1. HfPtSi (F-43m), (001) in-plane biaxial strain of +2.4%, no out-of-plane cell relaxation: PET-OMat-S (machine-learned potential) strain energy Es 23.05 meV per atom, mean in-plane stress σ∥ (positive = tensile) 7.531 GPa
2. SnSi5 (I-4m2), +3% biaxial strain in the (001) plane, other dimensions held: GGA-PBEsol strain energy Es 21.70 meV per atom, mean in-plane stress σ∥ (positive = tensile) 4.965 GPa
3. CsCl-type ScRu, +0.5% (001) biaxial strain: PET-MAD-S 1.6 (machine-learned potential) strain energy Es 0.758 meV per atom, mean in-plane stress σ∥ (positive = tensile) 1.377 GPa
4. HfNiSn half-Heusler, +3.6% (001) biaxial strain: PET-OMAD-S (machine-learned potential) strain energy Es 36.68 meV per atom, mean in-plane stress σ∥ (positive = tensile) 8.424 GPa
5. BaMg2Sb2 (P-3m1), -0.8% (0001) biaxial strain: PET-OMAD-S+D3(BJ) (machine-learned potential) strain energy Es 0.938 meV per atom, mean in-plane stress σ∥ (positive = tensile) -0.639 GPa
6. brucite-type H2CdO2, (0001) in-plane biaxial strain of +2%, no out-of-plane cell relaxation: PBEsol+D3 strain energy Es 4.517 meV per atom, mean in-plane stress σ∥ (positive = tensile) 3.788 GPa
7. zinc-blende ZnSe (F-43m), -1% biaxial strain in the (111) plane: Stillinger-Weber (force field) strain energy Es 1.551 meV per atom, mean in-plane stress σ∥ (positive = tensile) -1.097 GPa
8. NaNCO (R3m), -1.2% (0001) biaxial strain: WC strain energy Es 0.721 meV per atom, mean in-plane stress σ∥ (positive = tensile) -0.468 GPa
9. rhombohedral Sb (R-3m), uniaxial [1-100] strain of +1%, laterally clamped: GGA-PBEsol strain energy Es 0.874 meV per atom, uniaxial stress σ (positive in tension) 0.951 GPa
10. zinc-blende AlP (F-43m), -1.5% biaxial strain in the (001) plane: PET-OMAD-S (machine-learned potential) strain energy Es 3.529 meV per atom, mean in-plane stress σ∥ (positive = tensile) -1.848 GPa
11. t-ZrO2, +3% [110] uniaxial strain: GGA-PBEsol strain energy Es 12.47 meV per atom, uniaxial stress σ (positive in tension) 12.28 GPa
12. AlB2-type TaB2 (P6/mmm), (11-20) in-plane biaxial strain of -3%, no out-of-plane cell relaxation: PET-MAD-S 1.6 (machine-learned potential) strain energy Es 34.32 meV per atom, mean in-plane stress σ∥ (positive = tensile) -21.46 GPa